Within r2SCAN+D3(BJ), Al6Se5S (P3m1) is found to have a bulk modulus of 32 GPa.

Si2C3 (C2/m) (+2% strain along the [100] axis, no transverse cell relaxation) was studied in PET-MAD-S 1.6+D3(BJ) (machine-learned potential), where its energy relative to the unstrained cell equals 5.231 meV/atom and its uniaxial stress, positive in tension equals 8.187 GPa.